## TaNbSi (space group P3m1)
r2SCAN results
electrical resistivity at 300 K: 20.9 micro-ohm cm

## hcp Li (space group P63/mmc), -3% uniaxial strain along [0001]
PBEsol results
electrical resistivity at 300 K: 9.9 micro-ohm cm
experiment: unstrained Li (Im-3m): resistivity = 8.47 μΩ cm (273 K)

## Hf2TiCN2 (space group P-3m1, no. 164)
PBEsol results
electrical resistivity at 300 K: 22.6 micro-ohm cm

## Os (space group P6_3/mmc, no. 194), -1.6% biaxial strain in the (0001) plane
r2SCAN results
electrical resistivity at 300 K: 6.5 micro-ohm cm
experiment: unstrained Os (P63/mmc): resistivity = 9.09 μΩ cm (273 K, electrical conductivity)